Computed values

Crystal & Space group & Case & Functional & Remark & Result \\
\hline
a-In–Ga–Zn–O with cation ratio In:Ga:Zn = 10:1:1 & - & In atom (bonded to 4 O; to 5 O without the defect; 2.42 Å from the defect) at an O vacancy (charge 0; the missing O was bonded to 3 In and 1 Ga; nearest metals Ga at 1.7 Å, In at 1.9 Å, In at 2.4 Å, In at 2.9 Å and In at 3.5 Å) & r²SCAN & such values missed their lab check, which had only other elements; a learned potential made the glass & ¹¹⁵In NMR quadrupolar coupling parameter C_Q 223 MHz; η$_Q$ 0.87 \\
Y-substituted Pbca HfO$_2$ (antipolar orthorhombic), Y/(all cations) = 6.25%, compensating O vacancy site fraction = 1.56% & - & clamped to the polar phase's (001) plane at +3% biaxial strain, in its own lowest orientation, one quasi-random Hf30Y2O63 cell & PBEsol & not checked against measurements & pseudocubic lattice parameter, shortest axis 4.904 Å; intermediate-length cell edge in the pseudocubic setting 5.184 Å; longest cell edge in the pseudocubic setting 5.398 Å \\
aqueous reaction Si(CH3)2(OSiH3)(C(CH3)3) + H2O → Si(OH)(CH3)2(C(CH3)3) + SiH3(OH) & - & undissociated molecules at 1 mol/L in pure water, no explicit solvent & PBE0-D3(BJ)/SMD//B3LYP-D4 & checked against only a few measurements & ΔG$_{rxn}$ at 25 °C 9.0 kJ/mol \\
the reaction O2* → 2 O* on Rh(211) precovered with 1.7 acac per nm² & - & 1.78 nm² cell, acac: acetylacetonate & r²SCAN+rVV10//rev-vdW-DF2 & not checked against measurements; an adsorbed state may be short-lived; the slab's lower magnetic state isn't used & ΔE$_{rxn}$ (species adsorbed separately) -2.59 eV \\
cyclo[C(CH3)(SiH3)CHCHCHCH] adsorbed on Si-terminated HfSi(210) (axes b < c < a) & - & - & RPBE//rev-vdW-DF2 & the same calculation in rev-vdW-DF2 missed its lab check & adsorption energy E$_{ads}$ (negative = bound) -0.56 eV; E$_{form}$ (ref. CH$_4$(g), SiH$_4$(g), H$_2$(g)) 6.95 eV \\
chlorinated monoclinic HfO$_2$($\bar{1}$11) with 2.3 terminal Cl per nm² and 6.9 bridging Cl per nm² & - & recoil ejection of O from the surface, kick along the outward normal to the O atom, which has 4 O-Hf bonds to the surface and lies 3.14 Å below the highest atom, 1.31 nm² cell at 0 K & RPBE on r²SCAN geometries & not checked against measurements & energy required to fully detach neutral O without re-optimisation of any atomic positions 8.61 eV \\
near-interface Si vacancy in Al$_2$O$_3$/Si(001) & - & 4.6 Å into the Si from interface 2, the lower (001) face of Si against Al2O3, at a site bonded to 4 Si & TASK & one site in one model; shallow levels aren't counted; a nearby site is lower; a lower state of another sort isn't counted & q(E$_F$ = E$_{VBM}$), Si 0.00 e; equilibrium charge state at E$_F$ = E$_C$ in Si -2 e \\
iridium monosilicide & Pnma & Cu diffusion via vacancies, on Ir's site, paired with a vacancy of Ir, axes b < a < c & RPBE on r²SCAN geometries & not checked against measurements & binding energy of the solute–vacancy pair (positive values mean binding) 0.03 eV \\
the reaction N2H4* → 2 NH2* on Mo(110) precovered with 1.7 C6H6 per nm² & - & 1.75 nm² cell & harmonic transition-state theory on rev-vdW-DF2 & this method missed its lab check on clean surfaces' barriers; any barrier to entering the layer is left out & decadic logarithm of the reactive sticking coefficient at 300 °C in the absence of blocking by the layer 0.0 \\
amorphous SiO$_2$ on an amorphous InGaZnO$_4$ substrate & - & Ga atom (bonded to 3 O at 1.80 to 1.83 Å and 1 F at 1.91 Å; bonded to the added F; 5.8 Å into the amorphous InGaZnO4 from the interface) at an O vacancy with added F (charge +1; 6.4 Å into the amorphous InGaZnO4 from the interface) in a stack & HSE06 ΔSCF & atoms' shifts narrowly missed their lab check; one small model of the interface & Ga 2p core-level shift with respect to the mean binding energy in the interior of a-InGaZnO$_4$ without the defect 0.64 eV \\
reaction Ni(tmeda)(CH3)Cl* → Ni(tmeda)Cl* + CH3* on Ni(111) & - & tmeda: tetramethylethylenediamine & rev-vdW-DF2 & this method missed its lab check; the barrier may be far too high, as the path may not begin at the reactant's lowest pose; the saddle is mainly another motion than the bond's breaking; further bonds break past the saddle & activation barrier relative to the adsorbed reactant 0.67 eV \\
GaN(10-10), with one NH2 on each top Ga and one H on each top N, after replacing 1.0 NH2 per nm² by Br & - & 0.99 nm² cell & HSE06//r²SCAN+rVV10 & - & E$_{VBM}$ − E$_{vac}$ for the upper half of the slab -6.33 eV; conduction band minimum of the slab's upper half relative to vacuum -2.57 eV \\
C & Fd-3m & Be on C's site next to a vacancy of C, net spin 2 μB at charge -2 and 1 μB at charge -3 & DD-r²SCAN & an unsure charge correction; such values missed their lab check & photoluminescence linewidth at 0 K for recombination of a conduction-band electron with the defect in charge state -2 0.24 eV; emission bandwidth at 0 K for hole capture by a center of charge -3 0.22 eV \\
indium phosphide & - & P$_{In}$-P$_{In}$ complex, charge -2, C1 symmetry, local vibrational mode: the 3rd highest of 10 found about its light atoms, mainly a stretch of P-P & r²SCAN & further local modes may be missing & harmonic frequency ω 421 1/cm; ω$_{harm}$ (64-site cell, 1 k-point) 420 1/cm \\
gas-phase ligand exchange between SiH$_3$N(CH$_3$)$_2$ and Ga(CH$_3$)$_3$ to give SiH$_2$(CH$_3$)(N(CH$_3$)$_2$) and GaH(CH$_3$)$_2$ & - & - & r²SCAN-D4//ωB97X-D3(BJ) & not checked against measurements & activation enthalpy ΔH‡ at 298 K for the singlet pathway from isolated reactants 60.0 kJ/mol \\
α-hydrogen elimination Ru(C2H5)Cp(CO)2* → Ru(CH3CH)Cp(CO)2* + H* over Ru(10$\bar{1}$5) precovered with 8.9 NH per nm² & - & 1.69 nm² cell & RPBE//rev-vdW-DF2 & the reactant is unbound in this method, so this means little & activation barrier relative to the adsorbed reactant 0.39 eV \\
entrance-channel complex of the gas-phase GaF$_3$ + SiCl$_4$ → GaClF$_2$ + SiCl$_3$F exchange reaction & - & singlet & ωB97M-V//ωB97X-D3(BJ) & not checked against measurements & ΔH(298 K) relative to separated reactants -37.4 kJ/mol \\
HfSiO$_4$ in the amorphous state & - & reaction Si-O + HBr → Si-Br + H-O of one molecule with one Si-O bond, lowest found in a search over such bonds & rev-vdW-DF2 on r²SCAN+rVV10 geometries & barely checked against measurements; a learned potential made the glass; probably about 0.2 eV too low, to judge by coupled cluster on molecules; the search is unsure in glasses with a metal; the molecule may have easier ways to react; the attacked bond doesn't fully break; a higher saddle may lie on the way & barrier height ΔE‡ relative to the infinitely separated molecule and glass 0.44 eV \\
Si-Si bond breaking in SiHF-Si by H2O with H$_3$PO$_4$ assistance, edge site, ten-atom Si cage with H termination, (100)-face cluster model, aqueous & - & 3 further explicit waters, etchant at 1 mol/L, associative path & ωB97M-V/SMD//B3LYP-D4 & this method missed its lab check & effective activation Gibbs energy at 25 °C (maximum rise above the lowest preceding minimum, reactants included) 90.7 kJ/mol; log10 of the pseudo-first-order Eyring rate constant per bond in s⁻¹ at 25 °C and 1 mol/L etchant -3.1; log k$_2$ (Eyring, per bond, k$_2$ in M⁻¹ s⁻¹, 25 °C, infinite dilution) -3.1 \\
NiSi(010) (clean surface, Pnma indexing, b = shortest axis) & - & Cl atom (in Cl4W; bonded to W) of reacted WCl5 (split into Cl4W (on Ni and Si) and Cl (on Si)), coverage 0.89 per nm² & PBEsol ΔSCF on r²SCAN+rVV10 geometries & its lab check passed, but had no case like this; the thin slab distorts; the surface is metastable, as it has a lower form; other products may be lower; a charge-transfer final state, so the main line may lie higher & E$_B$(Cl 2p3/2) (E$_F$ = 0, calibrated to one experimental line) 198.47 eV \\
Al(acac)I adsorbed on Al-terminated NiAl(100) & - & acac: acetylacetonate & rev-vdW-DF2 & this method missed its lab check & ΔE$_f$ (vs. Al(s), CH$_4$(g), H$_2$O(g), HI(g), H$_2$(g)) -0.56 eV \\
rutile titanium dioxide & - & Ru$_{Ti}$ defect, charge -1, spin 1/2, about D2h symmetry, nucleus: Ti with 6 O at 1.94 to 2.01 Å, 3.57 Å from the atom with the most spin, mean of 4 alike & HSE06 & hardly checked against measurements for such a metal & ⁴⁷Ti principal hyperfine coupling constant (smallest in magnitude) 0.49 MHz; intermediate-magnitude principal value of the ⁴⁷Ti hyperfine tensor 0.54 MHz; ⁴⁷Ti principal hyperfine coupling constant (largest in magnitude) 0.97 MHz; a$_{iso}$^core(⁴⁷Ti) 0.39 MHz \\
the reaction CH2CH* → CH2* + CH* on Mo/Si-terminated tetragonal MoSi2(110) & - & - & optB88-vdW//rev-vdW-DF2 & not checked against measurements & ΔE$_{rxn}$ (species adsorbed separately) -0.64 eV \\
a-In–Ga–Zn–O with cation ratio In:Ga:Zn = 1:1:4 & - & In atom (bonded to 5 O; 2.99 Å from the defect) at an O vacancy (charge 0; the missing O was bonded to 1 In and 2 Zn; nearest metals Zn at 1.6 Å, Zn at 1.7 Å, In at 1.8 Å, Zn at 2.8 Å and In at 3.0 Å) & r²SCAN & such values missed their lab check, which had only other elements; a learned potential made the glass & ¹¹⁵In NMR quadrupolar coupling parameter C_Q 197 MHz; η$_Q$ 0.31 \\
cubic strontium titanate & Pm$\bar{3}$m & Pt$_{i}$ defect & HSE06 & a lower state may be missing; this method missed its lab check on levels & 0–0 transition energy for electron capture starting from charge state +3 2.84 eV; Franck–Condon relaxation energy on electron trapping by the +3 charge state 1.02 eV; ⟨ħω⟩ (e⁻ capture, initial q = +3) 78 meV; lower limit of the Huang-Rhys parameter for electron capture at q = +3 13.1; classical electron capture barrier for charge state +3 0.81 eV; PL peak position for radiative electron capture by the +3 charge state 1.82 eV \\
4H-silicon carbide & P6$_3$mc & Cl$_{C}$-B$_{C}$ complex, 4H polytype, charge +2, on the C site with 4 Si at 1.88 to 1.90 Å and the C site with 4 Si at 1.89 Å & r²SCAN & such values missed their lab check & initial-state C 1s core-level binding-energy shift relative to the perfect crystal, averaged over 2 atoms 3.5 Å from the defect center 1.08 eV; initial-state C 1s core-level binding energy shift relative to the pristine crystal for an atom 3.9 Å from the defect center 1.02 eV; C 1s BE(defective) − BE(pristine), initial state only, 2-atom mean for the lower-valued of 2 kinds of site at 4.1 Å from the defect centre 0.38 eV; initial-state C 1s core-level binding energy shift relative to the pristine crystal, averaged over 2 atoms at 4.1 Å from the defect center (higher value of 2 inequivalent site types at that distance) 1.07 eV; initial-state C 1s core-level binding-energy shift relative to the perfect crystal, averaged over 2 atoms 4.5 Å from the defect center 1.00 eV \\
bare 2×2-reconstructed Si(111) containing adatoms and rest atoms, following bromine adsorption to 7.8 × 10¹⁴ cm⁻² & - & 1.53 nm² cell & r²SCAN+rVV10 & a rebuilt layer, which a real surface needn't reach; this method missed its lab check on level shifts & vacuum-level shift ΔE$_{vac}$ from the unmodified surface, with the slab-interior potential as reference 0.59 eV \\
TiSi$_2$O$_6$ in the amorphous state & - & reaction Si-O + H2O → Si-OH + H-O of one molecule with one Si-O bond, at one 1.61 Å bond picked for a low transition state, with the attacked Si bonded to 4 O, and the leaving O to 1 Si and 2 Ti at angles of 111° and 138° to the bond, with the molecule beside it, before it reacts & r²SCAN+rVV10 & a learned potential made the glass; other bonds change too & distance between the attacked Si and the leaving O 1.63 Å; Si–O distance (attacked atom to the molecule's O) 3.47 Å; distance between the attacking molecule's oxygen and the transferring hydrogen 0.98 Å; distance of the transferred hydrogen atom from the leaving oxygen atom 4.57 Å \\
gas-phase ligand exchange Al(CH3CH(CH3)O)(CH3)2 + GeH4 → AlH(CH3)2 + GeH3OCH(CH3)2 & - & - & ωB97M-V//ωB97X-D3(BJ) & not checked against measurements & ΔH of reaction at 298 K 122.0 kJ/mol; Gibbs free energy of the products relative to the reactants at 100 °C and 1 bar 114.2 kJ/mol; Gibbs free energy of the products relative to the reactants at 200 °C and 1 bar 111.5 kJ/mol; Gibbs free energy of the products relative to the reactants at 300 °C and 1 bar 108.8 kJ/mol; Gibbs free energy of the products relative to the reactants at 400 °C and 1 bar 105.9 kJ/mol \\
neutral aqueous hydrolysis of Al(OH)$_2$(H$_2$O)–PH$_2$ (a cluster mimicking AlP) at the Al–P bond & - & 3 further explicit waters, in pure water, hydrolysis & ωB97M-V/SMD//B3LYP-D4 & this method missed its lab check; includes the metal's uptake of water; the metal may hold too few waters & Gibbs free energy of the reactant complex relative to the separated reactants at 25 °C -13.6 kJ/mol; free energy of the activated complex relative to the isolated reactants, Al-P rupture and H transfer, 25 °C 33.8 kJ/mol; Gibbs free energy of the product complex relative to the separated reactants at 25 °C -85.8 kJ/mol \\
gaseous NbS2 & - & name: niobium disulfide & G0W0@ωB97X-D3(BJ)//ωB97X-D3(BJ) & not checked against measurements & E$_B$ of occupied level 1 (numbered from the HOMO, degenerate levels grouped) 8.1 eV; E$_B$ of occupied level 2 (numbered from the HOMO, degenerate levels grouped) 8.8 eV; E$_B$ of occupied level 3 (numbered from the HOMO, degenerate levels grouped) 9.9 eV; E$_B$ of occupied level 4 (numbered from the HOMO, degenerate levels grouped) 10.1 eV; E$_B$ of occupied level 5 (numbered from the HOMO, degenerate levels grouped) 10.3 eV; E$_B$ of occupied level 6 (numbered from the HOMO, degenerate levels grouped) 10.8 eV \\
amorphous gallium-zinc oxide (1:1 Ga:Zn) & - & Zn atom (bonded to 4 O; 3.65 Å from the defect) at an O vacancy holding two H (charge +2; as one H on metal and a hydroxyl; the missing O was bonded to 2 Ga and 1 Zn; nearest metals Ga at 1.7 Å, Ga at 1.9 Å, Zn at 2.3 Å, Zn at 2.7 Å and Ga at 3.4 Å) & LAK on r²SCAN geometries & such values missed their lab check; a learned potential made the glass & electric quadrupole interaction constant C_Q(⁶⁷Zn) 14.0 MHz \\